Calculated properties

amorphous Al2O3 with 7.2×10¹⁴ OH/cm², reaction [C5H7O2]* + WCl5 → Cl* + [C5H7O2]WCl4 at a full inhibitor layer of acetylacetone (enol) (bound by Hacac + OH* → C5H7O2* + H2O; 3.6 per nm²), 10 Pa gas pressure, 1.11 nm² cell / transition-state theory on rev-vdW-DF2//r2SCAN+rVV10 (remark: not checked against measurements; from a constrained structure, not a true saddle; one patch of a glass that a learned potential made; the slab has a lower form; the true top may be higher; with estimated vibrations) / log10 of the net rate per site in s⁻¹, ignoring competing reactions (250 °C) -25.8 / log10 of the net rate per site in s⁻¹, ignoring competing reactions (400 °C) -20.2 / log10 of the net rate per site in s⁻¹, ignoring competing reactions (550 °C) -16.6
clean Cu(111), reaction [C6H8]H* + RuO4 → [C6H8]ORuO2(OH)* at a full inhibitor layer of 1-hexyne (bound by BuCCH → C6H9* + ½ H2; 6.1 per nm²), 10 Pa gas pressure, 1.48 nm² cell / transition-state theory on optB88-vdW//r2SCAN+rVV10 (remark: not checked against measurements; an unconfirmed saddle; each molecule is taken to wait as the bound ion; the adsorbed precursor is ionized, so this holds only at about one per cell; with estimated vibrations) / log10 of the net rate per site in s⁻¹, ignoring competing reactions (150 °C) -2.9 / log10 of the net rate per site in s⁻¹, ignoring competing reactions (250 °C) -2.1 / log10 of the net rate per site in s⁻¹, ignoring competing reactions (350 °C) -3.2
hydroxylated ZrO2(-111) in the monoclinic phase, with 4.5 bridging OH/nm², reaction C2H3O2* + H2O → AcOH + OH* at a full inhibitor layer of acetic acid (bound by AcOH + OH* → C2H3O2* + H2O; 4.5 per nm²), 10 Pa gas pressure, 1.33 nm² cell / transition-state theory on HSE06-D3(BJ)//r2SCAN+rVV10 (remark: r2SCAN+rVV10 missed its lab check on layers' densities and losses; a higher saddle may lie on the way; the loss may only thin the layer; the saddle may be that of another motion) / log10 of the net rate per site in s⁻¹, ignoring competing reactions (150 °C) -6.6 / log10 of the net rate per site in s⁻¹, ignoring competing reactions (250 °C) -3.6 / log10 of the net rate per site in s⁻¹, ignoring competing reactions (350 °C) -2.2 / log10 of the net rate per site in s⁻¹, ignoring competing reactions (450 °C) -1.6
clean Ru(0001), reaction [C4H9S]* + AlCl3 → Cl* + [C4H9S]AlCl2* at a full inhibitor layer of butanethiol (bound by BuSH → C4H9S* + ½ H2; 5.7 per nm²), less one molecule per cell,, 10 Pa gas pressure, 1.57 nm² cell / transition-state theory on r2SCAN+rVV10 (remark: not checked against measurements; a higher saddle may lie on the way; an unconfirmed saddle; the product can fall back, so it assumes a further step that takes 1 s; the separated products may be too high; with estimated vibrations) / log10 of the net rate per site in s⁻¹, ignoring competing reactions (150 °C) -8.4 / log10 of the net rate per site in s⁻¹, ignoring competing reactions (250 °C) -6.8 / log10 of the net rate per site in s⁻¹, ignoring competing reactions (350 °C) -5.7
amorphous HfO2 with 6.7×10¹⁴ OH/cm², reaction O-H* + Hf(MeCp)2Me(OMe) → O-Hf(MeCp)2Me* + MeOH (Hf(MeCp)2Me(OMe) = methoxo(methyl)bis(methylcyclopentadienyl)hafnium) at a full inhibitor layer of butanethiol (bound by BuSH + OH* → C4H9S* + H2O; 3.3 per nm²), 10 Pa gas pressure, 1.19 nm² cell / transition-state theory on HSE06-D3(BJ)//r2SCAN+rVV10 (remark: not checked against measurements; a surface atom is drawn up, over an unknown barrier; an unconfirmed saddle; one patch of a glass that a learned potential made; other bonds change too; the separated products may be too high; with estimated vibrations) / log10 of the net rate per site in s⁻¹, ignoring competing reactions (150 °C) -12.9 / log10 of the net rate per site in s⁻¹, ignoring competing reactions (250 °C) -11.3 / log10 of the net rate per site in s⁻¹, ignoring competing reactions (350 °C) -10.3
methylated a-SiO2 slab modeling SiOCH, bearing 2.8 Si-CH3 groups and 1.4 OH groups per nm², reaction O-H* + Ru(acac)2(CO)2 → O-Ru(acac)(CO)2* + Hacac (Ru(acac)2(CO)2 = bis(acetylacetonato)dicarbonylruthenium), 10 Pa gas pressure, 1.45 nm² cell / transition-state theory on HSE06-D3(BJ)//r2SCAN+rVV10 (remark: r2SCAN+rVV10 missed its lab check on sticking probabilities; one patch of a glass that a learned potential made; the product can fall back, so it assumes a further step that takes 1 s; the slab may have a lower form) / log10 of the net rate per site in s⁻¹, ignoring competing reactions (150 °C) -8.6 / log10 of the net rate per site in s⁻¹, ignoring competing reactions (250 °C) -6.7 / log10 of the net rate per site in s⁻¹, ignoring competing reactions (350 °C) -5.4 / log10 of the net rate per site in s⁻¹, ignoring competing reactions (450 °C) -4.4
amorphous Si3N4 with 4.3 NH2 and 4.3 NH per nm², reaction NH2* + nPrCOOH → C4H7O2* + NH3 (nPrCOOH = butanoic acid), 1.16 nm² cell, gas at 10 Pa / transition-state theory on r2SCAN+rVV10 (remark: this method missed its lab check on sticking probabilities; its edge-sharing tetrahedra may be unusually reactive; one patch of a glass that a learned potential made; the slab has a lower form) / log10 of the net rate per site in s⁻¹, ignoring competing reactions (150 °C) 0.7 / log10 of the net rate per site in s⁻¹, ignoring competing reactions (250 °C) 0.4 / log10 of the net rate per site in s⁻¹, ignoring competing reactions (350 °C) 0.2 / log10 of the net rate per site in s⁻¹, ignoring competing reactions (450 °C) 0.1
amorphous WO3, OH coverage 4.1 nm⁻² (native WOx model), reaction O-H* + Ru(EtCp)(NC4H4) → O-Ru(NC4H4)* + EtCpH (Ru(EtCp)(NC4H4) = (ethylcyclopentadienyl)(pyrrolyl)ruthenium), 10 Pa gas pressure, 1.46 nm² cell / transition-state theory on rev-vdW-DF2//r2SCAN+rVV10 (remark: this method missed its lab check on sticking probabilities; a lower path may exist; one patch of a glass that a learned potential made; with estimated vibrations) / log10 of the net rate per site in s⁻¹, ignoring competing reactions (150 °C) -11.2 / log10 of the net rate per site in s⁻¹, ignoring competing reactions (250 °C) -8.5 / log10 of the net rate per site in s⁻¹, ignoring competing reactions (350 °C) -6.7 / log10 of the net rate per site in s⁻¹, ignoring competing reactions (450 °C) -5.5
amorphous TiO2 with 4.1×10¹⁴ OH/cm², reaction O-H* + Hf(NMe2)4 → O-Hf(NMe2)3* + HNMe2 (Hf(NMe2)4 = tetrakis(dimethylamido)hafnium) at a full inhibitor layer of aniline (bound by aniline + OH* → C6H6N* + H2O; 2.7 per nm²), less one molecule per cell,, 10 Pa gas pressure, 1.46 nm² cell / transition-state theory on r2SCAN+rVV10 (remark: not checked against measurements; from a constrained structure, not a true saddle; one patch of a glass that a learned potential made; the separated products may be too high; with estimated vibrations) / log10 of the net rate per site in s⁻¹, ignoring competing reactions (150 °C) 3.0 / log10 of the net rate per site in s⁻¹, ignoring competing reactions (250 °C) 4.0 / log10 of the net rate per site in s⁻¹, ignoring competing reactions (350 °C) 4.0
clean Pt(111), reaction [C5H6O2]H* + MoCl5 → [C5H6O2]MoCl4* + HCl at a full inhibitor layer of acetylacetone (enol) (bound by Hacac → C5H7O2* + ½ H2; 2.4 per nm²), 10 Pa gas pressure, 1.67 nm² cell / transition-state theory on rev-vdW-DF2//r2SCAN+rVV10 (remark: not checked against measurements; with estimated vibrations) / log10 of the net rate per site in s⁻¹, ignoring competing reactions (250 °C) -2.9 / log10 of the net rate per site in s⁻¹, ignoring competing reactions (400 °C) -2.5 / log10 of the net rate per site in s⁻¹, ignoring competing reactions (550 °C) -2.3
wurtzite CoO(0001) with 5.7 bridging OH per nm² (a model of cobalt's native oxide), reaction O-H* + Hf(OiPr)4 → O-Hf(OiPr)3* + iPrOH (Hf(OiPr)4 = tetraisopropoxohafnium), 1.40 nm² cell, gas at 10 Pa / transition-state theory on rev-vdW-DF2//r2SCAN+rVV10 (remark: this method missed its lab check on sticking probabilities; includes a rearrangement of the surface; this method nearly closes the oxide's gap) / log10 of the net rate per site in s⁻¹, ignoring competing reactions (150 °C) 4.1 / log10 of the net rate per site in s⁻¹, ignoring competing reactions (250 °C) 4.1 / log10 of the net rate per site in s⁻¹, ignoring competing reactions (350 °C) 4.0 / log10 of the net rate per site in s⁻¹, ignoring competing reactions (450 °C) 4.0
clean W(110), reaction MoO2Cl2 → MoO2Cl2* (between the inhibitors) at a full inhibitor layer of pyridine (bound by pyridine → C5H4N* + ½ H2; 4.7 per nm²), less one molecule per cell,, 10 Pa gas pressure, 1.48 nm² cell / transition-state theory on rev-vdW-DF2//r2SCAN+rVV10 (remark: not checked against measurements; from a constrained structure, not a true saddle; the inhibitors move aside, over an unknown barrier; the top may be a constrained point on the way into the layer; with estimated vibrations) / log10 of the net rate per site in s⁻¹, ignoring competing reactions (250 °C) 1.3 / log10 of the net rate per site in s⁻¹, ignoring competing reactions (400 °C) 3.8 / log10 of the net rate per site in s⁻¹, ignoring competing reactions (550 °C) 4.0